Formula	Symmetry	System	Theory	Result
In4Se3	Pnnm	(100) surface, ending in InSe2 over InSe	r2SCAN+rVV10	outward relaxation of surface In atoms relative to the slab center -0.59 Å
La4Co2Sn5	C2/m	(10-1) surface, ending in Sn over La	r²SCAN	outward relaxation of surface Sn atoms relative to the slab center -0.06 Å
ErB2C2	P4/mbm	(100) surface, ending in half a plane of Er over B	r²SCAN	outward relaxation of surface Er atoms relative to the slab center -0.22 Å
montroydite (mercury monoxide)	-	(010) facet, outermost layer HgO, subsurface HgO	r2SCAN+rVV10	outward relaxation of surface Hg atoms relative to the slab center 0.00 Å; outward relaxation of surface O atoms relative to the slab center -0.01 Å
(111)-oriented Mg₅O₆Zn surface	C2/m, no. 12	outermost layer Mg₂O₂, subsurface MgZnO₂	r²SCAN	outward relaxation of surface O atoms relative to the slab center 0.03 Å; outward relaxation of surface Mg atoms relative to the slab center -0.07 Å
(110)-oriented SeTe surface	I4/mmm, no. 139	outermost layer SeTe, subsurface SeTe	r2SCAN+rVV10	outward relaxation of surface Te atoms relative to the slab center 0.08 Å; outward relaxation of surface Se atoms relative to the slab center -0.18 Å
(0001)-oriented BaC₂O₆Zn surface	R3̄, no. 148	outermost layer a half layer of Zn, subsurface CO₃	r²SCAN	outward relaxation of surface Zn atoms relative to the slab center -0.37 Å
(110)-oriented B₃CrNi surface	Cmcm, no. 63	outermost layer Cr, subsurface Ni	r²SCAN	outward relaxation of surface Cr atoms relative to the slab center -0.12 Å
Ni2Pt3Zn	P4/mmm	(103) surface, ending in Ni2Pt3Zn over Ni2Pt3Zn	r²SCAN	outward relaxation of surface Pt atoms relative to the slab center -0.03 Å; outward relaxation of surface Ni atoms relative to the slab center -0.06 Å; outward relaxation of surface Zn atoms relative to the slab center 0.14 Å
(010)-oriented Ba₄In₆O₁₃ surface	Iba2, no. 45	outermost layer InO, subsurface O	r²SCAN	outward relaxation of surface O atoms relative to the slab center -0.08 Å; outward relaxation of surface In atoms relative to the slab center -0.22 Å
(100)-oriented B₆Co₂₁Mn₂ surface	Fm3̄m, no. 225	outermost layer a half layer of Mn, subsurface B	r²SCAN	outward relaxation of surface Mn atoms relative to the slab center -0.15 Å
(111̄)-oriented BPd₄ surface	C2/c, no. 15	outermost layer Pd, subsurface Pd, Pd and PdB	r²SCAN	outward relaxation of surface Pd atoms relative to the slab center -0.12 Å
(101̄)-oriented Bi₃ScSe₆ surface	P2₁/m, no. 11	outermost layer Bi (out of BiSe), subsurface Se (out of BiSe) and Se	r2SCAN+rVV10	outward relaxation of surface Bi atoms relative to the slab center 0.04 Å
(101̄0)-oriented hexagonal close-packed elemental ruthenium surface	-	outermost layer Ru, subsurface Ru	r²SCAN	outward relaxation of surface Ru atoms relative to the slab center -0.11 Å
(001)-oriented Ag₂HgS₄Sn surface	I4̄2m, no. 121	outermost layer a half layer of Ag, subsurface 2 S	r2SCAN+rVV10	outward relaxation of surface Ag atoms relative to the slab center -1.21 Å
(101)-oriented BiInTe surface	Pnma, no. 62	outermost layer Te, subsurface InTe	r2SCAN+rVV10	outward relaxation of surface Te atoms relative to the slab center 0.13 Å
(102)-oriented CdHg₂MgS₄ surface	I4̄2m, no. 121	outermost layer CdHg2MgS4, subsurface CdHg2MgS4	r2SCAN+rVV10	outward relaxation of surface S atoms relative to the slab center 0.17 Å; outward relaxation of surface Cd atoms relative to the slab center -0.49 Å; outward relaxation of surface Hg atoms relative to the slab center -0.47 Å; outward relaxation of surface Mg atoms relative to the slab center -0.42 Å
(101)-oriented CaPtSb surface	Pnma, no. 62	outermost layer Ca, subsurface CaPtSb	r²SCAN	outward relaxation of surface Ca atoms relative to the slab center -0.16 Å
(101̄2)-oriented Mg₂Sb₂Sr surface	P3̄m1, no. 164	outermost layer a half layer of Sr, subsurface Mg	r2SCAN+rVV10	outward relaxation of surface Sr atoms relative to the slab center -0.20 Å
(103)-oriented As₂CaRu₂ surface	I4/mmm, no. 139	outermost layer Ru, subsurface As	r²SCAN	outward relaxation of surface Ru atoms relative to the slab center -0.26 Å
(102̄)-oriented C₂FeMgO₆ surface	P1̄, no. 2	outermost layer 2 O, subsurface MgFeC₂O₂	r2SCAN+U	outward relaxation of surface O atoms relative to the slab center -0.05 Å
BaCaCr2O8	P-3m1	(10-12) surface, ending in O over CrO3	r²SCAN	outward relaxation of surface O atoms relative to the slab center -0.34 Å
(101̄0)-oriented Al₄Ga₂O₉ surface	P3̄c1, no. 165	outermost layer O, subsurface Al₂O₂	r²SCAN	outward relaxation of surface O atoms relative to the slab center 0.15 Å
(100)-oriented tetragonal copper manganese arsenide surface	-	outermost layer MnCuAs, subsurface MnCuAs	r²SCAN	outward relaxation of surface Mn atoms relative to the slab center -0.29 Å; outward relaxation of surface Cu atoms relative to the slab center -0.20 Å; outward relaxation of surface As atoms relative to the slab center 0.15 Å